Computed values

clean Ge(001)-2×1, with its top layer of Si, reaction AsH3(g) → AsH2* + H* (dissociative adsorption) at the two atoms of one dimer (bare Si and bare Si), 2.56 nm² cell; r²SCAN+rVV10; length of the newly formed As-Si bond in the product 2.38 Å; length of the newly formed H-Si bond in the product 1.49 Å
H-terminated Si(001)-(2×1) with rebonded SB steps, reaction AsH3(g) + H* → AsH2* + H2(g) (exchange with a surface group; the two bonds swap partners) at a surface Si atom that is rebonded to a step, surface cell area 4.73 nm²; r²SCAN+rVV10; length of the newly formed As-Si bond in the product 2.38 Å